With r²SCAN+rVV10, we obtain for a freestanding HfO₂ thin film with (111) orientation and 8 cation layers derived from the R3 bulk structure (hkl for a 5.1 × 5.1 × 5.1 Å cell, adsorbate-free, P+ and P− faces assigned as cut) (remark: not checked against measurements; the film left that phase as it relaxed, and what it became depends on the search) an average M–O_2c bond length on the negative polar face of 1.99 Å, an average Bader charge of 2-fold cation-coordinated oxygen at the negatively polarized surface of -1.25 e, an average M–O_3c bond length on the negative polar face of 2.12 Å, an average Bader charge of 3-fold cation-coordinated oxygen at the negatively polarized surface of -1.33 e, an average M–O_4c bond length on the negative polar face of 2.18 Å and an average Bader charge of 4-fold cation-coordinated oxygen at the negatively polarized surface of -1.33 e.

Calculations on the reaction [CH3O3S]* + Ru(tmm)(CO)3 → [CH3O3S]Ru(tmm)(CO)2* + CO (Ru(tmm)(CO)3 = tricarbonyl(trimethylenemethane)ruthenium) at a full inhibitor layer of methanesulfonic acid (bound by MeSO3H + NH2* → CH3SO3* + NH3; 3.4 per nm²), less one molecule per cell, on amorphous Si₃N₄, surface groups: 4.3 NH₂/nm² + 4.3 NH/nm² (1.16 nm² periodic slab model) with rev-vdW-DF2//r²SCAN+rVV10 (remark: not checked against measurements; an unconfirmed saddle; its edge-sharing tetrahedra may be unusually reactive; one patch of a glass that a learned potential made; the slab has a lower form) yield a transition-state energy relative to the separated reactants of 1.32 eV and an activation energy from the adsorbed state of 1.90 eV.

Calculations on Al_Si in Si₂N₂O (disilicon dinitride oxide) (space group No. 36) (charge -1, atom: N with 2 Si at 1.68 Å and 1 Al at 1.83 Å, 1.8 Å from the defect) with r²SCAN ΔSCF (remark: such values missed their lab check) yield a N 1s core-level shift relative to the perfect crystal of -1.59 eV, a N 1s initial-state CLS vs. defect-free bulk of -1.59 eV and a screening contribution to the N 1s binding-energy shift with respect to the pristine crystal of 0.00 eV.

With r²SCAN + transition-state theory with r²SCAN vibrations, we obtain for the Hf adatom on the Hf/Si-terminated (001) surface of C49 HfSi₂ (unreconstructed surface) (remark: this method missed its lab check on pure metals' adatoms; its lowest form is Hf on Si's site plus Si adatom; a lower path may exist; uses lower magnetic states in which it wasn't relaxed; this ideal face wouldn't be stable in equilibrium) a log10 D_defect (cm²/s) at 300 °C, ⊥ [100] of -30.9, a log10 of the surface mass-transport diffusivity δD (cm³/s) at 100 °C across [100], stoichiometric crystal of -83.0, a log10 of the surface mass-transport diffusivity δD (cm³/s) at 300 °C across [100], stoichiometric crystal of -56.8 and a log10 of the surface mass-transport diffusivity δD (cm³/s) at 400 °C across [100], stoichiometric crystal of -49.6.

Calculations on an O atom (bonded to 3 In and 1 Zn; 2.89 Å from the defect) at interstitial H (charge +1; as a hydroxyl; nearest metals Zn at 2.5 Å, Zn at 2.7 Å, Ga at 2.8 Å, In at 2.8 Å and In at 2.9 Å) in amorphous oxide with a metal composition of In:Ga:Zn = 2:2:1 with LAK on r²SCAN geometries (remark: such values missed their lab check; a learned potential made the glass) yield a nuclear quadrupole coupling constant C_Q of ¹⁷O of 1.32 MHz.

With RPBE//rev-vdW-DF2, we obtain for SiH₂Br(ads) → SiHBr(ads) + H(ads) on Si-terminated NbSi₂(101̄2) (remark: further bonds break past the saddle) an activation barrier relative to the adsorbed reactant of 0.04 eV.

With PBEsol ΔSCF on HSE06 geometries, we obtain for an O atom (bonded to 1 H at 0.99 Å and 2 In at 2.03 to 2.08 Å; bonded to the added H; 1.2 Å into the amorphous InGaZnO4 from the interface) at an O vacancy with added H (charge +3; 1.8 Å into the amorphous InGaZnO4 from the interface) in a stack of amorphous SiO₂ on an amorphous InGaZnO₄ substrate (remark: atoms' shifts narrowly missed their lab check; one small model of the interface; includes a wider rearrangement of the stack; atoms move off their sites; the passivant doesn't stay bonded at the defect; a final state kept from drawing electrons into an empty level) an O 1s core-level shift (CLS) referenced to the same atom in the defect-free cell of 2.60 eV, an O 1s core-level shift in the initial-state approximation, with respect to the same atom in the absence of the defect of 2.04 eV and a contribution of final-state screening to the oxygen 1s XPS shift compared with the same atom without the defect of 0.56 eV.

With PBEsol on r²SCAN+rVV10 geometries, we obtain for (111)-oriented polar orthorhombic Hf₀.₅Zr₀.₅O₂ (space group Pca2_1) between short-circuited (0001)-oriented ruthenium electrodes (6 cation planes thick, ordered alloy, at -1% biaxial strain, hcp Ru strained to fit the film, abrupt single-domain model, polarization counted from cubic fluorite) (remark: the same calculation in r2SCAN+rVV10 missed its lab check; includes any change in the interface's bonding) an n-type SBH difference between polarization states (away from minus toward the electrode) of -0.20 eV.

Calculations on Zn_Si in 4H-carborundum (space group No. 186) (4H polytype, charge 0, spin 1, on the hexagonal site of Si, about Cs symmetry, nucleus: Zn with 4 C at 1.96 to 2.12 Å, part of the defect, 2.12 Å from the atom with the most spin) with DD-PBE0 on HSE06 geometries (remark: the isotropic part lacks core polarization) yield an isotropic part of the zinc-67 hyperfine coupling of -34.9 MHz and an axial component (A∥ − A_iso)/2 of the ⁶⁷Zn hyperfine tensor of -5.66 MHz.

Calculations on the Pt(111) slab with a single Ni-for-Pt substitution at 2.3 Å depth with r²SCAN+rVV10 on rescaled rev-vdW-DF2 geometries (remark: the same calculation in rev-vdW-DF2 missed its lab check on pure metals; magnetic, but relaxed without spin; reference state: magnetic, but relaxed without spin) yield an energy of segregation from the corresponding site 4.6 Å deep to this site (negative if favorable) of -0.02 eV.

Calculations on the gas-phase reaction In(dmae)3 → In(dmae)2 + dmae (dmae: 2-dimethylaminoethoxo) with a collision-limit estimate on PBE0-D3(BJ) (remark: not checked against measurements) yield an upper limit of log10 k∞ (k∞ in s⁻¹) at 200 °C of -12.9, an upper limit of log10 k∞ (k∞ in s⁻¹) at 300 °C of -6.9 and an upper limit of log10 k∞ (k∞ in s⁻¹) at 400 °C of -2.6.

Calculations on bis(ethylcyclopentadienyl)ruthenium adsorbed on a full inhibitor layer of butanethiol (bound by BuSH → C4H9S* + ½ H2; 5.6 per nm²), less one molecule per cell, on clean TiN(100) (1.78 nm² periodic slab model) with r²SCAN+rVV10 (remark: the reference layer relaxed to a lower form) yield a closest H···H contact between the adsorbed molecule and the inhibitor layer of 2.20 Å, a z(Ru, precursor) − z(top heavy atom, undisturbed layer) of 2.5 Å and a net Bader charge of the adsorbed molecule of 0.01 e.